Computed values

rev-vdW-DF2 run on reaction Ir(C2H4)2(acac)* → Ir(C2H4)2* + acac* on Ir(111) precovered with 2.5 acac per nm², 1.61 nm² cell, acac: acetylacetonate (remark: the barrier may be far too high, as the path may not begin at the reactant's lowest pose) finished: Ir-C bond length in the transition state (breaking bond) = 2.50 Å, magnitude of the imaginary frequency at the transition state in the rigid-slab approximation = 47 cm⁻¹, transition-state net Bader charge of the adsorbate = -0.41 e, ZPE correction to E_a,fwd = -0.04 eV